CdCu6Si (space group P-6m2) by HSE06 → calculated electronic band gap 0.00 eV
orthorhombic HfPtSi (space group Pnma, No. 62) by HSE06 → calculated electronic band gap 0.00 eV
tetragonal RbMgH₂F (space group P4/mmm, No. 123) by CAM-B3LYP → calculated electronic band gap 6.90 eV
Mg3HgS2Te2 (space group P3m1) by r2SCAN → calculated electronic band gap 1.01 eV
tetragonal TiTaCu (space group P4/nmm, No. 129), at 6 GPa by HISS → calculated electronic band gap 0.00 eV
tetragonal Li₃NbO₄ (space group I4/mmm, No. 139), at 9 GPa by DSH → calculated electronic band gap 3.35 eV
orthorhombic InAlPSb (space group Pmm2, No. 25), at 3 GPa by PBEsol → calculated electronic band gap 0.37 eV
rhombohedral Mg₂Zn₂S₃Te (space group R3m, No. 160) by HSE06 → calculated electronic band gap 1.24 eV
monoclinic SnGe₂SiO₈ (space group P2/m, No. 10) by HSE06 → calculated electronic band gap 3.90 eV
CdThF6 (space group Fm-3m) by HSE06 → calculated electronic band gap 7.47 eV
orthorhombic MgAl₂O₄ (space group Cmcm, No. 63), +2.25% uniaxial strain along [100], other dimensions held by OFR2 → calculated electronic band gap 5.15 eV
monoclinic Cd₄SnGeO₈ (space group C2/m, No. 12), +0.5% biaxial strain in the (010) plane by r²SCAN+D3(BJ) → calculated electronic band gap 0.83 eV
tetragonal Ta₈Ir (space group I4/mmm, No. 139) by HSE06 → calculated electronic band gap 0.00 eV
monoclinic Hf₂ZrSnSe₈ (space group C2/m, No. 12) by r2SCAN → calculated electronic band gap 0.00 eV
tetragonal NbRuSi₂ (space group P4/nmm, No. 129) by HSE12s → calculated electronic band gap 0.00 eV
trigonal In₂Al₂AsP₃ (space group P3m1, No. 156) by HSE06 → calculated electronic band gap 1.69 eV